Calculated properties

Li2MnO6Re (R3) was studied in DFT-r2SCAN, where its maximum atomic magnetic moment μ_max equals 3.66 μB, its magnetization equals 0.12 T and its min(E_non-FM) − E_FM equals -15 meV per magnetic atom. LaFeSb2 (P4/nmm) was studied in DFT-r2SCAN (remark: the magnetic order is undecided), where its maximum atomic magnetic moment μ_max equals 3.10 μB, its magnetization equals 0.35 T, its absolute value of the spin polarization at E_F equals 49 % and its min(E_non-FM) − E_FM equals 0.0 meV per magnetic atom. Within DFT-r2SCAN, Cu3Fe5O9 (P31m) is found to have a calculated energy gap of 0.62 eV. Within DFT-r2SCAN, Cu10PaSr (R3m) is found to have a mean atomic volume of 14.8 A^3/atom.